First-principles data

r2SCAN+SOC run on GaTiZnZr [I-4m2], vanadium on the Zr site, 1 in 8 (remark: doubtful: it includes the strain energy of another functional's geometry) finished: substitution energy E_sub = 0.73 eV
SCAN+rVV10 run on Sn3PO4F3 [P1], H substituting for O (1-fold site), 1 in 12 (remark: doubtful: it includes the strain energy of another functional's geometry) finished: substitution energy E_sub = 5.55 eV
r2SCAN run on Br6Fr2ScTl [Fm-3m], I_{Br} defect, 1 in 24 finished: substitution energy E_sub = 0.66 eV
r2SCAN run on B20 AlPt [P213], Mn_{Pt} defect, 1 in 16 (remark: doubtful: it includes the strain energy of another functional's geometry) finished: substitution energy E_sub = 1.70 eV
r2SCAN run on HfNi2Si2 [I4/mmm], Sb substituting for Hf, 1 in 5 finished: substitution energy E_sub = 4.78 eV
PBEsol run on Ba4In2O [I41/amd], Si substituting for In, 1 in 8 finished: substitution energy E_sub = 0.54 eV
rVV10 run on ordered TaWS3.5Te0.5 [P1], vanadium on the Ta site (4-fold site), 1 in 4 (remark: doubtful: it relaxed to a cell whose proportions differ from the given one's by over 8%) finished: substitution energy E_sub = 0.36 eV
r2SCAN+D3(BJ) run on pyrite-type GeN2, F_{N} defect, 1 in 16 finished: substitution energy E_sub = -1.02 eV
SevenNet-l3i5 (machine-learned potential) run on CuI2O6 [P21], N substituting for O (site 3 of 6), 1 in 24 finished: substitution energy E_sub = 3.85 eV
PBEsol run on L12 TaCo3 [Pm-3m], Cu substituting for Co, 1 in 24 finished: substitution energy E_sub = 0.53 eV
TM run on PdSi3P2 [P1], In substituting for Si (site 6 of 6), 1 in 18 finished: substitution energy E_sub = 1.16 eV
HSE06 run on ClInK6Te4 [P63mc], I_{Te} defect (4-fold site), 1 in 8 (remark: doubtful: it includes the strain energy of another functional's geometry) finished: substitution energy E_sub = 0.39 eV
r2SCAN+D3(BJ) run on Ti5Sn2 [C2/m], Nb substituting for Ti (site 1 of 3), 1 in 20 finished: substitution energy E_sub = 0.35 eV
PBEsol run on AuCo2Cu3Sn6 [P312], Ni_{Co} defect (next to 2 Cu and 6 Sn), 1 in 6 finished: substitution energy E_sub = -0.31 eV
TM run on Rb2Ag2SeTe [P-6m2], Cu substituting for Ag (next to 3 Te), 1 in 8 (remark: doubtful: it includes the strain energy of another functional's geometry) finished: substitution energy E_sub = 0.11 eV
PET-MAD-S 1.6 (machine-learned potential) run on Nb2W2S5Se3 [P1], Br substituting for Se (site 1 of 3), 1 in 6 (remark: doubtful: it includes the strain energy of another functional's geometry) finished: substitution energy E_sub = 0.78 eV